Computed values

Task: estimate the SevenNet-l3i5 (machine-learned potential) result for tetragonal Y$_5$Ru$_4$Ni (P4/mmm, no. 123).
Answer: V/N 19.9 Å³ per atom

Task: estimate the LDA result for orthorhombic Ba$_2$Mg$_4$AgAuSi$_2$ (Amm2, no. 38).
Answer: formation enthalpy -0.45 eV atom⁻¹